Simulation summary

We ran r²SCAN+rVV10 on the ligand transfer F* + Al(CH3)3 → CH3* + AlF(CH3)2, which hands CH3 to a top Al atom (originally bonded to 6 F; already with 1 CH3 in place of as many F) on α-AlF3(01-12) at its sixfold site (1.92 nm² cell) (remark: the ligand ends on another atom) and found that its C-Al distance in the product between the atoms that were meant to bond is 4.13 Å.

When zirconium-site niobium next to zirconium-site yttrium in monoclinic zirconia (charge -1, spin 1/2, about C1 symmetry, nucleus: O with 3 Zr at 2.16 to 2.27 Å and 1 Nb at 2.17 Å, 2.17 Å from the atom with the most spin) is calculated with r²SCAN on HSE06 geometries, the quadrupole coupling eQVzz/h of ¹⁷O is -0.91 MHz and the net spin on the atom (in its Voronoi cell) is 0.026 electrons.

When an O atom (in CH3O; bonded to C, and to Si of the surface) of reacted SiPh(OMe)3 (split into C8H11O2Si (on O) and CH3O (on Si)) on dried amorphous SiO2, with strained, exposed Si and 1.4 free OH per nm² (coverage 0.69 per nm²) is calculated with PBEsol ΔSCF on r²SCAN+rVV10 geometries (remark: not checked against measurements; one small patch, and a learned potential made the glass; the surface is metastable, as it has a lower form; other products may be lower), the core-level O 1s binding-energy shift (relative to O bonded to C and Si in gaseous SiPh(OMe)3) is -0.36 eV.

We ran PBEsol on HSE06 geometries on a tungsten interstitial in gallium nitride (GaN) (charge +1, spin 1/2, about Cs symmetry, nucleus: Ga with 4 N at 1.89 to 1.98 Å and 1 W at 2.57 Å, 2.57 Å from the atom with the most spin) and found that its quadrupole coupling eQVzz/h of ⁶⁹Ga is -27.0 MHz and its net spin on the atom (in its Voronoi cell) is 0.011 electrons.

We ran HSE06 on r²SCAN geometries on an In atom (bonded to 6 O; 3.59 Å from the defect) at interstitial H (charge -1; as a hydroxyl; nearest metals Ga at 2.5 Å, In at 2.7 Å, In at 2.8 Å, In at 3.2 Å and Ga at 3.2 Å) in amorphous multicomponent oxide with In, Ga and Zn cations in a mole ratio of 1:4:1 (remark: such values missed their lab check, which had only other elements; a learned potential made the glass; metals trap two of the electrons, and in HSE06 such forms are almost never as stable as charge +1) and found that its quadrupole coupling C_Q of ¹¹⁵In is -190 MHz.

We ran r²SCAN on magnesium hopping between interstitial positions in tungsten mononitride (WN) (Pm-3m) (remark: not checked against measurements; a structure wasn't relaxed in its final electronic state) and found that its migration barrier (in all three dimensions) is 7.66 eV and its solution energy at the highest saddle (against bulk Mg) is 6.36 eV.

When aluminum-site lanthanum next to aluminum-site yttrium in sapphire (alumina) (in its lowest form at each charge) is calculated with HSE06 (remark: not checked against measurements), the relaxation volume (charge +2, Fermi level at the valence band top) is 31.1 Å³ and the relaxation volume (charge +2, Fermi level at the conduction band bottom) is 47.5 Å³.

We ran optB88-vdW//rev-vdW-DF2 on the surface reaction Ru(CO)<sub>5</sub>_ads → Ru(CO)<sub>4</sub>_ads + CO_ads on Ru(0001) with an O precoverage of 5.0 × 10¹⁴ atoms/cm² (1.59 nm² cell) (remark: the same calculation in rev-vdW-DF2 missed its lab check on clean surfaces' barriers) and found that its energy of the transition state relative to the gas-phase reactant is -3.41 eV and its energy of the transition state less that on the clean surface, both relative to the gas is 0.90 eV.

We ran ωB97X-D3(BJ) on the gas-phase protolysis SnCl4 + (CH3)2NNH2 → Sn(CH3N(CH3)NH)Cl3 + HCl and found that its reaction entropy at 298 K and 1 bar is -9.9 J/(mol K) and its zero-point contribution to the reaction enthalpy is -14.0 kJ/mol.

When O-vacancy defect near the interface between Al<sub>2</sub>SiO<sub>5</sub> and GaN(0001) (5.0 Å into the amorphous Al2SiO5 from interface 1, the Ga face, (0001), of GaN against Al2SiO5, at a site bonded to 2 Al + 1 Si) is calculated with HSE06 (remark: one site in one model; not converged with the cell's size; a lower structure may be missing; this method missed its lab check; includes rebonding), the mass-weighted displacement ΔQ between the charge states (+2/0) is 18.3 amu^½ Å.

We ran r²SCAN on oxygen-site sulfur in HZO (HfZrO<sub>4</sub>) (Pc) (on the O site with 1 Hf + 2 Zr neighbours at a mean 2.11 Å, net spin 0 μB at charge 0 and 1 μB at charge -1, in a metastable form at charge 0) (remark: the host also self-traps holes; such values missed their lab check) and found that its emission width at 0 K (hole capture at charge -1) is 0.46 eV.

When tin-site gold in rutile tin dioxide (P4<sub>2</sub>/mnm) (charge 0, spin 1/2, about C2h symmetry, nucleus: Au with 6 O at 2.01 to 2.20 Å, part of the defect and with the most spin) is calculated with DD-PBE0 on HSE06 geometries (remark: transition-metal guests' couplings missed their lab check; the orbital term is left out, and may be large), the isotropic ¹⁹⁷Au hyperfine coupling a is -89.7 MHz and the axial ¹⁹⁷Au hyperfine coupling b (A∥ = a + 2b) is 19.2 MHz.

We ran DD-r²SCAN on magnesium-site palladium in magnesium oxide (MgO) (net spin 2 μB at charge 0 and 1 μB at charge -1) (remark: such values missed their lab check) and found that its vertical emission energy if radiative (electron capture at charge 0) is 1.70 eV, its vertical photoionization energy (electron release from charge -1) is 4.59 eV, its vertical emission energy if radiative (hole capture at charge -1) is 4.03 eV and its vertical photoionization energy (hole release from charge 0) is 6.93 eV.

We ran PBEsol on r²SCAN geometries on an extra Rh atom in amorphous Ga2O3 (charge +3, Fermi level at mid-gap, mean over cells' lowest sites) (remark: not checked against measurements; a learned potential made the glass) and found that its solution energy (against bulk Rh) is 0.85 eV and its solution energy (against a free Rh atom) is -5.83 eV.

We ran r²SCAN on carbon-site chlorine next to a fluorine interstitial in 4H-silicon carbide (on the quasi-cubic site of C, net spin 0 μB at charge +2 and 1 μB at charge +1) (remark: such values missed their lab check) and found that its relaxation energy (charge +2, from the geometry of charge +1) is 0.63 eV, its Huang Rhys factor (charge +2, from the geometry of charge +1) is 12, its effective phonon energy (charge +2, along the +2/+1 configuration coordinate) is 46 meV, its relaxation energy (charge +1, from the geometry of charge +2) is 0.35 eV, its Huang Rhys factor (charge +1, from the geometry of charge +2) is 7.7 and its effective phonon energy (charge +1, along the +2/+1 configuration coordinate) is 38 meV.

We ran RPBE//r²SCAN+rVV10 on the reaction Hf* + 4 F* + 3 SiH4(g) → HfH3F(g) + 3 SiH3F(g) at the added Hf atom (originally bonded to 6 F) on HfF<sub>4</sub>(100) with a single extra HfF<sub>4</sub> formula unit (1.52 nm² cell) (remark: r2SCAN+rVV10 missed its lab check on which materials etch) and found that its overall reaction energy per atom removed is 3.44 eV.

We ran r²SCAN on oxygen-site phosphorus in beta-gallium oxide (C2/m) (on the O site with 4 Ga neighbours at a mean 2.01 Å, net spin 1 μB at charge +4 and 0 μB at charge +3) (remark: it has rearranged away from the named sites; one charge is never the lowest (negative U); the same atoms are lower as another defect; an unsure charge correction; this method missed its lab check) and found that its transition level above valence band (+4/+3) is 0.74 eV and its transition level below conduction band (+4/+3) is 2.28 eV.

We ran DD-RSH-CAM on interstitial Pt in rutile MgF2 (P42/mnm) (remark: a lower state may be missing; this method missed its lab check on levels) and found that its zero phonon line (hole capture at charge +1) is 7.24 eV, its relaxation energy (hole capture at charge +1) is 2.86 eV, its mean phonon energy (hole capture at charge +1) is 51 meV, its lower bound on the Huang Rhys factor (hole capture at charge +1) is 56.3, its classical barrier to nonradiative capture (hole capture at charge +1) is 1.68 eV and its emission peak if radiative (hole capture at charge +1) is 4.38 eV.

When hafnium-site scandium next to hafnium-site scandium in monoclinic hafnium oxide (P2<sub>1</sub>/c) (charge -1, spin 1/2, about C1 symmetry) is calculated with r²SCAN on HSE06 geometries (remark: this charge is never the stable one), the net spin on all the Hf atoms is -0.02 electrons, the net spin on all the O atoms is 1.04 electrons and the net spin on all the Sc atoms is -0.02 electrons.

When gaseous SiH3 (name: silyl radical) is calculated with binary-encounter-Bethe (BEB) theory on G0W0 levels//ωB97X-D3(BJ) (remark: this method missed its lab check), the peak total electron-impact ionization cross section is 5.03 Å².

When substitutional P on the B site at the As-core 90° Shockley partial in boron arsenide (BAs) (F-43m) (Burgers vector 1/6⟨112⟩, line along ⟨110⟩, glide plane (111), core structure: glide set, with the double-period reconstruction, one defect per 13.5 Å of line) is calculated with dielectric-dependent r²SCAN hybrid on r²SCAN geometries (remark: the same calculation in r2SCAN missed its lab check in Si; the core shifts or is rebuilt, so it depends on the defects' spacing; includes the potential of a charged line, which depends on the cell; an electronic state is unsure), the binding energy to the dislocation (positive if they attract, Fermi level 46% of the way up the gap, charge -2 at the core and +2 in the bulk) is 3.00 eV.

We ran optB88-vdW//rev-vdW-DF2 on the reaction Al(iPr-amd)Cl* → Al(iPr-amd)* + Cl* on Al/Cu-terminated η2-CuAl(001) (axes b < c < a) (iPr-amd: N,N'-diisopropylacetamidinate) (remark: this method puts whole depositions too far uphill) and found that its reaction energy (each species adsorbed separately) is 0.78 eV.

When SiH<sub>4</sub> on Si-terminated tetragonal WSi<sub>2</sub>(112) in the presence of preadsorbed oxygen (14.5 × 10¹⁴ atoms/cm²) (1.24 nm² cell) is calculated with rev-vdW-DF2 (remark: the surface itself rearranges; the layer has a lower arrangement that the search missed; may include a further rebuilding of the surface), the net Bader charge on the adsorbate is 0.07 e, the work function change on adsorption is -0.54 eV and the highest harmonic wavenumber of the adsorbate is 2232 cm-1.

We ran transition-state theory on HSE06-D3(BJ)//r²SCAN+rVV10 on the etch step (*Ge)GeCl3 + HCl(g) → *GeH + GeCl4(g) (HCl breaking the last Ge-Ge back bond) on H-terminated Ge(111) (one H per surface Ge atom) (1.25 nm² cell) (remark: r2SCAN+rVV10 missed its lab check on barriers) and found that its log10 of the rate of crossing the barrier in s⁻¹ (from the gas at 1 Torr, per free site, 25 °C) is -32.5, its log10 of the rate of crossing the barrier in s⁻¹ (from the gas at 1 Torr, per free site, 250 °C) is -17.4, its log10 of the rate of crossing the barrier in s⁻¹ (from the gas at 1 Torr, per free site, 600 °C) is -9.2, its log10 of the rate constant of crossing the barrier in s⁻¹ (from the adsorbed state, 25 °C) is -27.5, its log10 of the rate constant of crossing the barrier in s⁻¹ (from the adsorbed state, 250 °C) is -10.8 and its log10 of the rate constant of crossing the barrier in s⁻¹ (from the adsorbed state, 600 °C) is -1.9.